Computed values

HSE06@PBE predicts that KLuS2 (R-3m) has a calculated smallest valence-to-conduction band gap at the same k-point of 4.346 eV.

DFT (PBEsol) predicts that double perovskite Ba2CaTeO6 (remark: doubtful) has a hole conductivity effective mass (directional harmonic mean) of 1.443 m0.

DFT (PBE) predicts that HgSTe4 (Pmmn) (P = 6 GPa) (remark: doubtful) has a mean density of states in a window of roughly ±0.4 eV centred on EF of 0.442 states/eV per atom.

DFT (PBEsol) predicts that InSc3N4 (I4/mmm) has an atomic volume of 11.6 Å³/atom.

RPBE predicts that BaMgAsCl (P4/nmm) has a ΔHf of -1.41 eV per atom.

Experiment gives CoAl (Pm-3m) a formation enthalpy of -108 kJ/mol. DFT (PBE) gives CoAl (R-3m) (ferromagnetic order) a ΔHf of -0.25 eV per atom.

MEAM (force field) gives MnFe7 (Cmmm) ((010) in-plane biaxial strain of -0.5%) an atomic volume of 11.7 Å³/atom.

DFT (PBE) gives RbAgF3 (Pm-3m) (Cmmm symmetry prior to relaxation) an energy per atom referenced to the Pm-3m structure of 0.27 meV atom⁻¹, a VRH Poisson's ratio of 0.338, a longitudinal sound velocity vl (polycrystalline) of 4.198 km/s, a S-wave velocity of the polycrystalline material of 2.075 km/s and a Debye temperature from elastic constants of 266.6 K.

PBE0 gives MgCd2ZnO4 (P3m1) a calculated smallest valence-to-conduction band gap at the same k-point of 2.228 eV.

r2SCAN meta-GGA gives HfZr3O8 (Pmmm) a ΔHf of -3.78 eV per atom.

DFT (PBEsol) predicts that LaPt5 (P6/mmm) (+1.6% strain along [1-100], no Poisson relaxation) (remark: doubtful) has a mean density of states in a window of roughly ±0.2 eV centred on EF of 0.739 states/eV per atom.

PET-OMat-S (machine-learned potential) predicts that Ta4VN5 (P-6m2) has an atomic volume of 10.5 Å³/atom.